First-principles data

When trigonal MgSnCl6 (space group P312, no. 149) is calculated with HSE, the calculated lowest direct band-gap energy E_dir is 3.235 eV, the Voigt–Reuss–Hill shear modulus is 18.74 GPa, the Hill-averaged Young's modulus is 47.33 GPa, the elastic stiffness coefficient c11 is 55.66 GPa, the elastic stiffness coefficient c12 is 20.27 GPa and the elastic stiffness coefficient c13 is 20.47 GPa.